r²SCAN predicts that AlAgSiSe4 [I-4, tetragonal] has a me* of 0.23 m_0.